First-principles data

WMoN (I-4m2), (100) slab, 4.2 Å thick layer
functional: DFT-r2SCAN
DOS within ~0.2 eV of EF: 0.797 states/eV per atom

fluorite-type CoSi2, (111) slab, 9.2 Å thick layer
functional: DFT-PBE
DOS within ~0.2 eV of EF: 0.660 states/eV per atom

osbornite (TiN), (110) slab, 10.4 Å thick layer
functional: DFT-PBE
DOS within ~0.2 eV of EF: 0.456 states/eV per atom

CV2, (10-10)-cut slab, thickness ~10 Å, W replacing the outermost V atoms
functional: DFT-PBE
DOS within ~0.2 eV of EF: 0.584 states/eV per atom

Ba3LaAs2 (Immm), (100) slab, 9.3 Å thick layer
functional: DFT-r2SCAN
remark: doubtful
DOS within ~0.2 eV of EF: 0.654 states/eV per atom

HfVN2 (Pmmn), (001) slab, 10.2 Å thick layer
functional: DFT-PBE
DOS within ~0.2 eV of EF: 0.529 states/eV per atom

D022-ordered CrNi3
functional: DFT-PBE
remark: not the ground state
DOS within ~0.2 eV of EF: 0.941 states/eV per atom
average Fermi velocity: 2.486 10⁵ m/s
DOS spin polarization near EF: 38.54 %
maximum site-projected spin moment: 1.346 μB

Ti2Pd3 (Cmcm), (001) surface, 9.3 Å film
functional: DFT-PBE
DOS within ~0.2 eV of EF: 0.983 states/eV per atom